Computed values

Calculations on Fe hopping between interstitial positions in tantalum (Ta) (space group P4_2/mnm, tetragonal) with RPBE on r2SCAN geometries (remark: the same calculation in r2SCAN missed its lab check) yield an E_saddle,max − E_sub of 2.72 eV.